Computed values

DFT-r2SCAN gives a neutral gallium-on-arsenic antisite defect (site 3 of 4) in Ga<sub>3</sub>B<sub>5</sub>N<sub>4</sub>As<sub>4</sub> (space group Cm, no. 8) (cell size N<sub>atoms</sub> = 32) a density of states within about 0.4 eV of the Fermi energy of 0.086 states/eV per atom.
DFT-PBEsol gives a neutral phosphorus-on-manganese antisite defect (site 2 of 2) in Mn<sub>2</sub>PAs (space group Pmn2<sub>1</sub>, no. 31) (32-atom cell, chemical potentials of the pure elements) a ΔE<sub>f</sub> of 2.3 eV.
DFT (LDA) gives a neutral vacancy on the sulfur sublattice (site 4 of 5) in Pb<sub>3</sub>Cd<sub>3</sub>S<sub>5</sub>Se (space group P1, no. 1) (24-atom cell, chemical potentials of the pure elements) (remark: doubtful: it includes the strain energy of another functional's geometry) a ΔE<sub>f</sub> of 2.6 eV.
r2SCAN+D3(BJ) gives the (010) facet of HfZr<sub>2</sub>TiN<sub>4</sub> (space group C2/m, no. 12) (4.7 Å thin film) a computed electronic band gap of 0.0 eV.
DFT (LDA) gives La<sub>3</sub>Te<sub>2</sub>S (space group P-3m1, no. 164) a density of states within about 0.4 eV of the Fermi energy of 0.683 states/eV per atom.
BEEF-vdW predicts that the (10-11) facet of Ru<sub>4</sub>Ir (space group R-3m, no. 166) (9.2 Å thin film) (remark: doubtful: it includes the strain energy of another functional's geometry) has a surface energy γ of 3.0 J m⁻².
HSE06+D3(BJ) predicts that silver on the tin site in SnTiNb<sub>2</sub>S<sub>8</sub> (space group C2, no. 5) (1 in every 4 substituted) (remark: doubtful: the cells may differ in a second way, such as a distortion that only some of them made, so their differences needn't come from the stated change) has a substitutional energy of 0.9 eV.
DFT-HSE06 gives Ru substituting for Sn in alpha-PbO2-type SnO2 (space group Pbcn) (1 in 8) (remark: doubtful: differences from other cells or methods may come from unequal k-meshes, smearings or other settings) a maximum local spin moment of 1.366 Bohr magnetons.
BEEF-vdW gives titanium on the aluminum site in MoAl<sub>12</sub> (space group Im-3, no. 204) (8.33% Ti-doped) a density of states within about 0.4 eV of the Fermi energy of 0.515 states/eV per atom.
r2SCAN+rVV10 predicts that Cr<sub>3</sub>Se<sub>4</sub> (space group P-1, no. 2) has a density of states within about 0.4 eV of the Fermi energy of 0.258 states/eV per atom and a maximum local spin moment of 3.333 Bohr magnetons. In experiments on Cr3Se4 (C2/m), the ordered moment is 3 μB (for Cr, 4.2 K, Cr II site).
GFN1-xTB (tight binding) gives a neutral P-on-N antisite (site 1 of 3) in B5N3P2 (space group R3m) (40-atom cell) a computed largest energy gap near the Fermi level of 1.415 eV and a computed energy gap between occupied and unoccupied states of 1.415 eV.
HSE06+D3(BJ) gives W substituting for Mo (site 2 of 2) in ZrMo3S8 (space group P-6m2) (1 in 9) a density of states within about 0.4 eV of the Fermi energy of 0.106 states/eV per atom.
r2SCAN+rVV10 predicts that Pb<sub>2</sub>Sn<sub>2</sub>SeTe<sub>3</sub> (space group R-3m, no. 166) has a computed largest energy gap near the Fermi level of 0.368 eV and a computed energy gap between occupied and unoccupied states of 0.368 eV.
HSE12 gives Ba<sub>2</sub>Mg<sub>2</sub>PbGe (space group Imma, no. 74) a computed electronic band gap of 0.0 eV.
vdW-DF3-opt2 gives CsKCdPb (space group Ama2, no. 40) an enthalpy of formation of -0.2 eV atom⁻¹.
DFT-HSE06 predicts that the (010) surface of FePdSb4 (space group P21/c) (12.7 Å film) (remark: doubtful: the cells may differ in a second way, such as a distortion that only some of them made, so their differences needn't come from the stated change) has an E<sub>vac</sub> − E<sub>F</sub> of 4.4 eV.
HSE06+D3(BJ) gives a neutral I vacancy in La2PbI2 (space group P-3m1) (35-atom cell) a computed largest energy gap near the Fermi level of 0.526 eV and a computed energy gap between occupied and unoccupied states of 0.000 eV.
DFT-r2SCAN gives the (0001) facet of C40 TaGe<sub>2</sub> (9.0 Å thin film) an E<sub>vac</sub> − E<sub>F</sub> of 4.4 eV.
TPSS predicts that zirconium on the niobium site (site 4 of 4) in MgNb<sub>4</sub>O<sub>10</sub> (space group P1, no. 1) (1 in every 8 substituted) (remark: doubtful: it includes the strain energy of another functional's geometry) has a substitutional energy of -2.2 eV.
DFT-r2SCAN gives La3Ir2PtSn3 (space group P-62m) a density of states within about 0.2 eV of the Fermi energy of 0.468 states/eV per atom.
DFT-PBEsol gives NbW<sub>2</sub>Al (space group Immm, no. 71) an a of 4.475 angstrom, a lattice constant b of 4.478 angstrom, a unit-cell edge length c of 6.302 angstrom, a density of 12.82 g cm⁻³, an average nearest-neighbour interatomic distance of 2.736 angstrom and a mean interatomic distance between niobium and its 8 nearest neighbouring atoms of 2.737 angstrom.
DFT-r2SCAN predicts that SrPt3Si2 (space group P6/mmm) has an a of 5.668 angstrom and a unit-cell edge length c of 3.780 angstrom.
DFT-HSE06 predicts that gallium on the zinc site in Ir<sub>3</sub>Zn (space group I4/mmm, no. 139) (1 in every 8 substituted) has a substitutional energy of -0.7 eV.
DFT-r2SCAN predicts that Hf<sub>4</sub>Ti<sub>2</sub>Si<sub>3</sub>Ge (space group Amm2, no. 38) has an enthalpy of formation of -0.8 eV atom⁻¹.